Computed values

We ran r2SCAN+U+rVV10 on tetragonal Tl2MoCl5 (I4/mcm) and found that its maximum atomic magnetic moment μ_max is 2.11 μB and its net magnetization is 0.00 T.
We ran r2SCAN+U on trigonal NiTiIrO6 (P312) and found that its maximum atomic magnetic moment μ_max is 1.61 μB, its net magnetization is 0.00 T, its magnitude of the spin polarisation P at the Fermi energy is 0.0 % and its energy gain of the FM state over the most stable alternative spin configuration is -74 meV per magnetic atom.
When tetragonal KMn2AsTe (I4mm) is calculated with r2SCAN+rVV10, the maximum atomic magnetic moment μ_max is 4.02 μB, the net magnetization is 0.00 T and the energy gain of the FM state over the most stable alternative spin configuration is -402 meV per magnetic atom.
When triclinic RbRu3O6 (P-1) is calculated with r2SCAN+rVV10, the maximum atomic magnetic moment μ_max is 0.33 μB and the net magnetization is 0.00 T.
We ran r2SCAN+rVV10 on VFeNi6 (P4/mmm) and found that its maximum atomic magnetic moment μ_max is 3.29 μB, its net magnetization is 0.70 T, its magnitude of the spin polarisation P at the Fermi energy is 3 % and its energy gain of the FM state over the most stable alternative spin configuration is 24 meV per magnetic atom.
We ran r2SCAN+U on trigonal KFe2SbO5 (P3) (remark: the magnetic order is undecided) and found that its maximum atomic magnetic moment μ_max is 4.01 μB and its net magnetization is 0.42 T.
We ran r²SCAN on rhombohedral MnFe2Co2 (R-3m) and found that its maximum atomic magnetic moment μ_max is 3.39 μB, its net magnetization is 2.48 T, its magnitude of the spin polarisation P at the Fermi energy is 8 % and its energy gain of the FM state over the most stable alternative spin configuration is 183 meV per magnetic atom.
When triclinic MgV3O6 (P1) is calculated with r2SCAN+U, the maximum atomic magnetic moment μ_max is 1.48 μB, the net magnetization is 0.58 T and the energy gain of the FM state over the most stable alternative spin configuration is 15 meV per magnetic atom.
We ran r2SCAN+U on rhombohedral LaYNi2O6 (R3) and found that its maximum atomic magnetic moment μ_max is 1.44 μB, its net magnetization is 0.21 T and its energy gain of the FM state over the most stable alternative spin configuration is 34 meV per magnetic atom.
We ran r2SCAN+U on VOF (P42/m) and found that its maximum atomic magnetic moment μ_max is 1.53 μB, its net magnetization is 0.71 T and its energy gain of the FM state over the most stable alternative spin configuration is 2 meV per magnetic atom.
When cubic Mg3Ru (Pm-3m) is calculated with r²SCAN, the maximum atomic magnetic moment μ_max is 1.35 μB, the net magnetization is 0.23 T, the magnitude of the spin polarisation P at the Fermi energy is 38 % and the energy gain of the FM state over the most stable alternative spin configuration is 49.7 meV per magnetic atom.
When monoclinic ordered Rb0.5Na0.5FeO2 (Pc) is calculated with PBE, the maximum atomic magnetic moment μ_max is 3.19 μB, the net magnetization is 0.00 T and the energy gain of the FM state over the most stable alternative spin configuration is -652 meV per magnetic atom.
We ran r2SCAN+rVV10 on tetragonal NaFeVO4 (I-4) and found that its maximum atomic magnetic moment μ_max is 3.17 μB, its net magnetization is 0.00 T and its energy gain of the FM state over the most stable alternative spin configuration is -24.5 meV per magnetic atom.
When monoclinic Ca2TiReO6 (P2_1/c) is calculated with HSE06, the maximum atomic magnetic moment μ_max is 1.38 μB, the net magnetization is 0.00 T and the energy gain of the FM state over the most stable alternative spin configuration is -64 meV per magnetic atom.
When orthorhombic UO2Cl (Cmmm) is calculated with r2SCAN+rVV10, the maximum atomic magnetic moment μ_max is 0.89 μB, the net magnetization is 0.00 T and the energy gain of the FM state over the most stable alternative spin configuration is -12 meV per magnetic atom.
We ran r²SCAN on trigonal Sr2Mn2AgAs3 (P3m1) and found that its maximum atomic magnetic moment μ_max is 4.11 μB, its net magnetization is 0.00 T, its magnitude of the spin polarisation P at the Fermi energy is 59 % and its energy gain of the FM state over the most stable alternative spin configuration is -270 meV per magnetic atom.